When orthorhombic Na<sub>3</sub>N (#62) is calculated with r²SCAN, the net magnetic moment is 0.00 μB/atom.
We ran at 0 K, r2SCAN+rVV10 on rhombohedral GaAlSe<sub>3</sub> (#160) and found that its largest clamped Pockels coefficient r is 10.15 pm/V, its largest clamped n³r is 177.6 pm/V and its clamped n³r over the permittivity along the field in the best direction is 22.69 pm/V.
We ran r2SCAN+U+rVV10 on rhombohedral SrNiO<sub>3</sub> (#155) and found that its formation energy is -1.82 eV/atom.
We ran r²SCAN on ScHf7B8C4 (R3m) and found that its bulk modulus is 238 GPa.
When tetragonal Mn<sub>2</sub>Fe<sub>2</sub>Al<sub>2</sub>Si<sub>5</sub> (#116) is calculated with r²SCAN, the largest atomic moment is 0.96 μB and the magnetisation is 0.00 T.
When brannerite-type CdV<sub>2</sub>O<sub>6</sub> (#12) is calculated with r2SCANh, the formation energy is -2.31 eV/atom.
We ran phonons at Γ and the response to a field (r2SCAN+rVV10) on cubic CdTe<sub>2</sub> (#205) (temperature: 900, bands: hse06, carriers: electrons, doping: 19) and found that its static permittivity, as AMSET was given it is 21.1 and its polar phonon's effective energy is 14 meV.
We ran r2SCAN+DMFT at 600 K with a fixed double counting, paramagnetic, with an assumed rate for phonons on orthorhombic Ho<sub>3</sub>Fe<sub>4</sub>Ge<sub>4</sub> (#71) and found that its resistivity at 600 K by DMFT is 204 μΩ cm.
We ran r²SCAN on orthorhombic Na<sub>2</sub>SrN<sub>6</sub> (#71) and found that its formation energy is -0.24 eV/atom.
We ran GGA-PBEsol on C54 TiGe2 (Fddd) and found that its net magnetic moment is 0.00 μB/atom.
When orthorhombic GeS<sub>2</sub> (#26) is calculated with r2SCAN+rVV10, the shear modulus is 12 GPa and the Young's modulus is 30 GPa. Experiment gives GeS2 (amorphous) a shear modulus of 6.06 GPa (glass, listed for glass transition range) and a Young's modulus of 20 GPa.
When rhombohedral TlCu<sub>3</sub>In<sub>6</sub>GeSe<sub>13</sub> (#146) (temperature: 300) is calculated with r2SCAN+rVV10, the lattice thermal conductivity in its best direction at 300 K by the Boltzmann equation in r2SCAN is 0.32 W/(m K), the mean lattice thermal conductivity with one isotope of each element at 300 K by the Boltzmann equation in r2SCAN is 0.30 W/(m K), the share of the heat-carrying phonons' scattering that is by four-phonon collisions at 300 K by the Boltzmann equation in r2SCAN is 21.0 %, the free path beyond which half of the heat is carried at 300 K by the Boltzmann equation in r2SCAN is 2.4 nm, the lattice thermal conductivity along a at 300 K by the Boltzmann equation in r2SCAN is 0.29 W/(m K) and the lattice thermal conductivity along b at 300 K by the Boltzmann equation in r2SCAN is 0.29 W/(m K).
We ran r²SCAN on NbMo2C2 (R-3m) and found that its shear modulus is 121 GPa and its Young's modulus is 318 GPa.
When monoclinic Cs<sub>2</sub>LiAsO<sub>3</sub> (#11) (temperature: 300) is calculated with r²SCAN, the lattice thermal conductivity along c at 300 K by the Boltzmann equation in r2SCAN is 0.76 W/(m K).
When tetragonal CaIrSi (#129) (spin-orbit: if heavy) is calculated with the Boltzmann equation for a metal (r2SCAN, scaled by Ziman's formula, with PBEsol's spin-orbit correction), the phonon-limited resistivity at 77 K by Ziman's formula in r2SCAN, with any correction for spin-orbit coupling is 3.61 μΩ cm.
We ran vdW-DF3-opt2 on Y2AsBr2 (R-3m) and found that its formation energy is -1.78 eV/atom.
We ran a symmetry test for piezoelectricity on Ga2MoO6 (P42/mnm) and found that its largest coupling of a longitudinal thickness vibration is 0.0 %, its largest longitudinal piezoelectric strain coefficient is 0.0 pC/N, its size of the longitudinal piezoelectric coefficient d along c is 0.0 pC/N, its largest longitudinal piezoelectric stress coefficient is 0.00 C/m², its largest transverse coefficient e31,f of a clamped film is 0.00 C/m² and its largest longitudinal piezoelectric voltage coefficient is 0.0 mV m/N.
When monoclinic Ag<sub>2</sub>ZnSiO<sub>4</sub> (#14) is calculated with HSE, the theoretical band gap is 2.12 eV.
When trigonal Ni<sub>2</sub>MnO<sub>3</sub> (#164) is calculated with r²SCAN, the density is 6.40 g/cm³, the energy above competing phases is 54 meV/atom and the cohesive energy is 4.92 eV/atom.
When orthorhombic MnCoGa<sub>2</sub> (#62) (double counting: fixed, bands: r2scan, kelvin: 600) is calculated with r2SCAN+DMFT at 600 K with a fixed double counting, the resistivity's change with a tenth of the assumed scattering rate is 1 %, the paramagnet's power factor at 600 K by DMFT is 0.1 μW/(cm K²) and the paramagnet's electronic thermal conductivity at 600 K by DMFT is 7.8 W/(m K).
When the (111) surface of Mg2NiGa (F-43m) (no spin) is calculated with r²SCAN, the surface energy is 0.87 J/m2.
We ran r²SCAN on orthorhombic ordered Zr<sub>0.5</sub>Ti<sub>0.5</sub> (#51) and found that its net magnetic moment is 0.00 μB/atom.
When PbTi3O7 (Cm) is calculated with HSE, the static dielectric constant is 43.5.
We ran r²SCAN on Pt2GaAl2Ge (Pnma) and found that its formation energy is -0.75 eV/atom.